Calculated properties

Within r2SCAN, Ca$_{2}$RhZrO$_{6}$ [P2$_{1}$/c] (600 K) is found to have a κ$_{lat}$ of 3.3 W/mK, a k$_{L}$ (no isotope scattering) of 3.3 W/mK, a lattice thermal conductivity κ$_{L}$ for 100 nm grains of 2.7 W/mK, a lattice component of thermal diffusivity of 1.0 mm²/s, an isochoric heat capacity per unit volume of 3.22 MJ/(m³ K) and a specific-heat-weighted anharmonic phonon linewidth in percent of frequency of 4.5. Within r2SCAN+U+rVV10, cesium trichlorochromate(II) [C2/c] (300 K) is found to have a κ$_{L}$ along a of 0.66 W/mK, a κ$_{L}$ along b of 0.60 W/mK and a lattice thermal conductivity κ$_{l}$ in the c direction of 1.2 W/mK.